HISS + one-dimensional multiphonon theory with HSE06 coupling run on polar orthorhombic hafnium(IV) oxide (Pca2_1), N_O, on the O site with 3 Hf neighbours at a mean 2.10 Å, net spin 0 μB at charge +3 and 1 μB at charge +2 (remark: it has rearranged away from the named sites; a lower electronic state was found; the carrier changes its orbital on the way; one vibration describes it poorly; such values missed their lab check badly, and real capture can be far faster) finished: hole capture cross section by direct multiphonon emission at 300 K for the defect in charge state +2 = 5.1e-20 cm²
ωB97X-D3(BJ) run on gas-phase oxidative addition Ir(EtCp) + CH3CH2I → Ir(C2H5)(EtCp)I finished: Hirshfeld charge on Ir in the product = 0.14 e
GGA-PBEsol run on W diffusion along the Σ9 (221)[1-10] symmetric tilt grain boundary in fcc Rh (remark: the same calculation in r2SCAN missed its lab check) finished: total activation energy for diffusion along [1-10] = 2.70 eV, total activation energy for diffusion along [11-4] = 2.84 eV, change in diffusion activation energy from bulk to boundary (direction of lowest activation energy) = -1.73 eV, segregation-corrected activation energy difference, Q_gb + E_seg − Q_bulk (easiest direction) = -1.91 eV
HSE06 hybrid DFT run on an O vacancy in amorphous In-Ga-Sn oxide (In:Ga:Sn = 4:1:1), mean over 4 sites with 3 In + 1 Sn around the O site, Fermi level at the conduction band minimum, against ½O2 (remark: a learned potential made the glass; not checked against measurements) finished: E^f (q = +2) = 2.39 eV
r2SCAN with semicore states run on amorphous In-Ga mixed oxide with a molar In-to-Ga ratio of 1:5, Ga atom (bonded to 4 O at 1.79 to 1.89 Å), defect-free, quenched sample 4 (remark: such values missed their lab check; a learned potential made the glass) finished: C_Q(⁷¹Ga) = 21.0 MHz
HSE06 hybrid DFT run on BN (F-43m), C on N's site next to Mg on B's site, charge -1, spin 1/2, about C3v symmetry, nucleus: B with 1 C at 1.54 Å and 3 N at 1.57 to 1.58 Å, 1.54 Å from the atom with the most spin, mean of 3 alike finished: boron-11 quadrupole coupling constant (QCC) = -1.42 MHz, nuclear quadrupole coupling asymmetry η = 0.02, spin-up minus spin-down electron count in the atom's Voronoi cell = 0.002 electrons, N_s↑ − N_s↓ in the atom's PAW sphere = -0.005 electrons, PAW-sphere p spin population of the atom = -0.013 electrons
r2SCAN+rVV10 run on BCl3 adsorbed on bare GaP(110), coverage 0.80 per nm², intact finished: adsorbate net charge from Bader analysis = -0.39 e, vacuum-level change caused by the adsorbate = 0.30 eV
r2SCAN meta-GGA run on amorphous In-Zn oxide (In:Zn = 1:3), In atom (bonded to 5 O; 3.89 Å from the defect) at an O vacancy (charge 0; the missing O was bonded to 4 Zn; nearest metals Zn at 1.2 Å, Zn at 1.5 Å, Zn at 2.6 Å, Zn at 3.0 Å and Zn at 3.0 Å) (remark: not checked against measurements; a learned potential made the glass; it may ionize in a larger cell; includes a lasting rearrangement of the glass; with the core hole its sign may differ) finished: initial-state In 1s core-level binding energy shift relative to the In average in the defect-free film = -0.04 eV, initial-state ΔBE(In 1s) vs. the same atom without the defect = -0.01 eV
HSE06 on r2SCAN+rVV10 geometries run on wurtzite Al0.75Sc0.25N with substitutional Si (2.08% of cations) and substitutional C (2.08% of anions), stress-free, one quasi-random Al35Sc12SiCN47 cell (remark: this method missed its lab check) finished: computed bandgap (counting any defect levels) = 4.2 eV
ωB97X-D3(BJ) run on transition state for the gas-phase ligand-exchange reaction PtF6 + TiCl4 → PtClF5 + TiCl3F, triplet path finished: imaginary frequency magnitude = 120 cm-1, r(F–Ti) for the extra bond linking the two reactants = 2.41 Å, Mayer bond order of the extra fluorine–titanium bond connecting the two reactant fragments = 0.19, overall charge on the first reactant's atoms by Hirshfeld (stockholder) partitioning = -0.16 e, fragment spin population of reactant 1 = 1.00
r2SCAN+rVV10 run on low-cristobalite SiO2 (101) facet terminated by single silanols at 4.9/nm², C atom (in C10H16, which has no bond to the surface; bonded to H and 3 C) of reacted Sr(C5Me5)2 (split into C10H15Sr (on O) and C10H16 (with H from the slab, with no bond to the surface)), coverage 0.61 per nm² (remark: other products may be lower) finished: carbon–hydrogen bond length = 1.10 Å, minimum C–C bond length = 1.51 Å, upper end of the C–C bond-length range = 1.53 Å, vertical distance above the highest heavy atom of the adsorbate-free surface = 2.8 Å
LAK on r2SCAN geometries run on amorphous In-Ga-Zn oxide (In:Ga:Zn = 1:2:1), Ga atom (bonded to 4 O; 3.18 Å from the defect) at an O vacancy (charge 0; the missing O was bonded to 2 Ga and 2 Zn; nearest metals Ga at 1.3 Å, Zn at 1.8 Å, Zn at 2.0 Å, Ga at 2.4 Å and Ga at 3.2 Å) (remark: such values missed their lab check; a learned potential made the glass; includes a lasting rearrangement of the glass) finished: C_Q(⁷¹Ga) = 11.2 MHz
r2SCAN + Landauer transport run on bcc Mo Σ17(530)/[001] symmetric tilt GB with Sc solute atoms, substituting for Mo, 3.46 solute atoms per nm² (remark: this method missed its lab check on pure metals' clean boundaries; may not be converged) finished: excess specific resistance relative to the clean boundary = 0.058 fΩ m², AR = 0.919 fΩ m², mean electron reflectivity = 52.4 %, Landauer conductance divided by cross-sectional area = 0.5708 ×10¹⁵ S/m²
HSE06 hybrid DFT run on diamond cubic Si (Fd-3m), Au on Si's site next to interstitial vanadium (V, which isn't a vacancy), charge 0, spin 1, about C3v symmetry, nucleus: Si with 4 Si at 2.35 to 2.36 Å, 8.22 Å from the atom with the most spin, mean of 3 alike finished: spin-up minus spin-down electron count in the atom's Voronoi cell = -0.019 electrons, N_s↑ − N_s↓ in the atom's PAW sphere = -0.002 electrons, PAW-sphere p spin population of the atom = -0.008 electrons
PBE0-D3(BJ)//ωB97X-D3(BJ) run on reactant adduct in the vapor-phase ligand-exchange step SnCl2 + Ga(CH3)3 → Sn(CH3)Cl + Ga(CH3)2Cl, singlet (remark: not checked against measurements) finished: ΔH_298 with respect to the isolated reactants = -20.2 kJ mol⁻¹
binary-encounter-Bethe (BEB) theory on Hartree-Fock orbitals with an ωB97M-V threshold run on gaseous Mn(SiH3)(CO)5, name: pentacarbonyl(silyl)manganese (remark: not checked against measurements; its ionization threshold is unsure) finished: σ_max (total electron-impact ionization) = 19.5 Å², incident electron energy at maximum ionization cross section = 93 eV
ωB97M-V//ωB97X-D3(BJ) run on the gas-phase dissociative ionization e⁻ + Cu(nacnac)(SMe2) → Cu(SMe2) + nacnac⁺ (rearranged) + 2 e⁻, nacnac: N,N'-dimethyl-2,4-pentanediiminato (remark: not checked against measurements) finished: thermodynamic energy threshold E_thr at 0 K = 8.35 eV
LDA on r2SCAN+rVV10 geometries run on Pca2_1 Hf0.5Zr0.5O2(001) ferroelectric capacitor with Si-terminated CoSi2(001) electrodes under short-circuit boundary conditions, 8 cation planes thick, ordered alloy, fluorite-type CoSi2 strained to fit the film, abrupt single-domain model, polarization counted from cubic fluorite, with 1/2 O added and 1/2 H added for each outermost cation at its top interface (remark: not checked against measurements; the electrode is strained by up to 5.1%; an electrode reconstructed; electrons in the film probably pin an interface's barrier; such voltages were far off in lab checks, mostly with the wrong sign) finished: built-in potential at zero displacement field (top minus bottom electron barrier) = -0.04 V
r2SCAN meta-GGA run on TiAlN2 (I4_1/amd), Ir_N, an ordered alloy (remark: not checked against measurements) finished: dissolution energy of Ir with bulk Ir and N2 as reference states = 9.00 eV
GGA-PBEsol run on clean (111) surface of aluminum, band of the C-C stretch of CH bonded to two C and Ru (mixed with the bend of CH bonded to two C and Ru; the higher in wavenumber of 2 such; 2 modes per cell) at the reacting site after the step RuCp2 → Ru(C5H5)* + C5H5*, 1.1 nm² cell (remark: the product may have lower forms) finished: average length of the stretching bonds = 1.432 Å
ωB97M-V/SMD//B3LYP-D4 run on the aqueous cleavage of the Si-N bond of Si(NH2)3-NH2 (a cluster model of silicon nitride) by HF, 1 further explicit water, etchant at 1 mol/L, associative path (remark: this method missed its lab check; ωB97M-V's Si-N barriers are far below those from measured etch rates) finished: gas-phase ΔE_el part of the activation Gibbs energy at 25 °C = -2.4 kJ mol⁻¹, continuum solvation contribution to the Gibbs energy of activation at 25 °C = 31.0 kJ mol⁻¹, vibrational zero-point term in the activation Gibbs energy at T = 25 °C = -9.2 kJ mol⁻¹, thermal enthalpy term ΔH‡_therm of the Gibbs energy of activation at 25 °C = 2.2 kJ mol⁻¹, contribution of the entropy of activation to ΔG‡ at 25 °C (−TΔS‡) = -6.1 kJ mol⁻¹
RPBE//r2SCAN+rVV10 run on Si0.5Ge0.5(100)(2×1) with two Cl per dimer (one on each atom), etch step (*Ge)GeCl3 → *GeCl + GeCl2(g) (GeCl2 leaving; once the site has reacted with 2 HCl), at the Ge that starts bonded to Cl at 2.15, Cl at 2.15, Cl at 2.16 and Ge at 2.49 Å, whose 2.15 Å bond breaks, whose 2.49 Å bond breaks, 1.22 nm² cell (remark: r2SCAN+rVV10 missed its lab check on barriers; includes the strain of a crowded layer; one random arrangement of the alloy) finished: ΔE‡ = 0.70 eV
harmonic transition-state theory on r2SCAN+rVV10//rev-vdW-DF2 run on splitting of surface-bound HCOOH into surface-bound CHOH and O on the ruthenium (0001) surface already carrying 1.9 cyclopentadienyl ligands per square nanometer, 1.59 nm² cell (remark: the same calculation in rev-vdW-DF2 missed its lab check on clean surfaces' barriers; an adsorbed state may be short-lived) finished: common logarithm of the rate constant of the back reaction in s⁻¹ per site, at 300 °C and unit coverages = 0.6
r2SCAN+rVV10 on rev-vdW-DF2 geometries run on bare NiAl(110), ordered monolayer of the phosphonic acid C8H19O3P (R-PO(OH)2 → RPO3H* + ½ H2, R = octyl), 4.33 molecules per nm², 1 per cell (remark: not checked against measurements) finished: per-molecule reaction energy ΔE_r (from the uncoated surface and gaseous reactant, ΔE_r < 0 favorable) = -2.98 eV, bare-substrate work function = 4.90 eV
ωB97M-V//ωB97X-D3(BJ) run on gas-phase dissociative ionization e⁻ + Hf(EtCp)(NMe2)3 → Hf(EtCp)(NMe2)2 + NMe2⁺ (rearranged) + 2 e⁻ (remark: not checked against measurements) finished: thermodynamic energy threshold E_thr at 0 K = 9.66 eV
r2SCAN+rVV10 run on reconstructed clean C54-TiSi2(001) after adsorption of 3.8 N per nm², reaction NH3(g) → N(surface) + 3/2 H2(g), 1.57 nm² cell (remark: not checked against measurements; a rebuilt layer, which a real surface needn't reach) finished: ΔE_r averaged over coverage from 0 to this value = -0.73 eV
r2SCAN meta-GGA run on O on N's site with added H near the interface of Si3N4 on the polar faces of GaN, 6.0 Å into the GaN from interface 2, the N face, (000-1), of GaN against Si3N4 (remark: one site in one model; not checked against measurements) finished: E_b,H (positive if bound) w.r.t. interstitial H 4.9 Å into GaN at E_F = E_V(GaN) = -0.32 eV, energy gained by moving H from an interstitial site 4.9 Å into GaN to the bound site, E_F at the gap centre of GaN = -0.32 eV, binding energy of H (positive for bound) referenced to the H interstitial 4.9 Å deep in GaN, E_F at the conduction-band minimum of GaN = 0.40 eV
rev-vdW-DF2 on r2SCAN+rVV10 geometries run on amorphous La2Si2O7, reaction La-O + NH3 → La-NH2 + H-O of one molecule with one La-O bond, at one 2.43 Å bond picked as typical, with the attacked La bonded to 8 O, and the leaving O to 1 Si and 2 La at angles of 108° and 157° to the bond (remark: barely checked against measurements; a learned potential made the glass; other bonds change too; probably about 0.2 eV too low, to judge by coupled cluster on molecules; the search is unsure in glasses with a metal; includes a lasting rearrangement of the glass; a higher saddle may lie on the way) finished: TS energy (relative to the isolated molecule and bare glass) = 1.42 eV
r2SCAN+rVV10 on r2SCAN geometries run on single Ge interstitial in a-C:H with 36% H content, charge 0, mean over cells' lowest sites (remark: not checked against measurements; the glass is a bond-switching model; the glass settled further in some cells) finished: solution energy with respect to elemental bulk Ge = 1.79 eV, solution energy relative to a free germanium atom = -2.27 eV
LAK on r2SCAN geometries run on amorphous In-Ga mixed oxide with a molar In-to-Ga ratio of 1:2, O atom (bonded to 2 Ga at 1.77 to 1.78 Å), defect-free, quenched sample 8 (remark: such values missed their lab check; a learned potential made the glass; the sign means little, as η is near 1) finished: ¹⁷O C_Q = -4.75 MHz
HSE06 ΔSCF on r2SCAN+rVV10 geometries run on clean m-ZrO2(-111), Ga atom (bonded to 3 C, and to O of the surface) of intact adsorbed GaEt3, coverage 0.75 per nm² (remark: its lab check passed, but had no case like this; its calibration, in a metal, may not carry over) finished: Ga 2p3/2 binding energy (referenced to the vacuum level of the adsorbate-free surface, calibrated to one measured line) = 1120.91 eV
RPBE on r2SCAN geometries run on trimolybdenum silicide (Mo3Si) (Pm-3n), K_Si (remark: not checked against measurements) finished: heat of solution of potassium (references: bulk K and bulk Si) = 9.03 eV